BEEF-vdW on rev-vdW-DF2 geometries gives an ordered monolayer of the thiol C12H10S (R-SH → RS* + ½ H2, R = biphenyl-4-yl) on bare Ir(111) substrate (3.93 molecules per nm², 2 per cell) (remark: not checked against measurements) a work function Φ of the uncoated substrate of 5.73 eV.